DFT results

the first transition state in the aqueous cleavage of the In-O bond of In(OH)2(H2O)-OSn(OH)3 (a cluster model of an oxide of In, Ga, Zn or Sn, such as IGZO or ITO) by HF with H3O⁺ (3 further explicit waters, etchant at 1 mol/L, its parts already together, a path on which the metal first binds the new group; at this point: In-F forms) was studied in ωB97M-V/SMD//B3LYP-D4, where its In-F Wiberg bond order (forming bond) equals 0.18.